crystal, space group, theory, calculated Eg [eV]
monoclinic Al2 Sr3 Zn4, C2/m, r2SCAN, 0.00